revPBE0 run on MgCdHgS3 in P3m1 finished: calculated largest gap near EF = 2.400 eV, calculated energy separation between the highest filled and lowest empty states = 2.400 eV
DFT-HSE06 run on Au3Ag2In4 in P3m1, (11-20) surface, 6.7 Å film finished: calculated Eg = 0.0 eV